Task: estimate the r2SCAN+rVV10 result for CeCd2O2F4 (P-3m1).
Answer: average volume per atom 13.0 Å³ per atom

Q: What does r2SCAN meta-GGA give for Ta2NbN5 (C2/m)?
A: The average volume per atom is 12.6 Å³ per atom.